Zr₆CuSn (Pm3̄) (under uniaxial strain of -1% in the [111] direction) was studied in PBEsol, where its cell volume per atom equals 20.3 A^3/atom.
Within LDA, ordered Hf₀.₅Zr₀.₅Pt₆In (I4/mmm) (+4.5% (110) biaxial strain) is found to have a density of electronic states g(E) within roughly 0.4 eV on either side of the Fermi level of 0.489 states/eV per atom.